Computed values

CH3(ads) on clean Ru(0001), molecular adsorption, coverage 0.99 nm⁻²; RPBE; shortest bond from adsorbate C to surface Ru: 2.32 Å